crystal; symmetry; system; theory; result; measured
Au3InBi; P2/m; -; DFT (PBEsol); average volume per atom 22.3 A^3/atom; -
ordered NbAs0.5P0.5; Imm2; -1% biaxial strain in the (100) plane; DFT (PBEsol); "E(ε) − E(0) 3.422 meV atom⁻¹; mean biaxial stress (tension positive) -3.170 GPa"; -
ilmenite-type ZnSiO3; R-3; -; DFT (PBEsol); "density ρ 5.189 g cm⁻³; mean NN distance 1.823 angstrom; lattice constant a 4.775 angstrom; unit-cell parameter c 13.76 angstrom; ⟨d_NN⟩ (Zn site, 6-fold coordination) 2.135 angstrom"; density = 5.253 g/cm³ (ilmenite, X-ray density, powder X-ray diffraction), a = 4.746, c = 13.757 Å (ilmenite)
TaSn3S7Se; P3m1; -; r2SCAN+rVV10; "density ρ 5.130 g cm⁻³; mean NN distance 2.557 angstrom; lattice constant a 3.611 angstrom; unit-cell parameter c 24.09 angstrom; ⟨d_NN⟩ (Ta site, 6-fold coordination) 2.519 angstrom"; -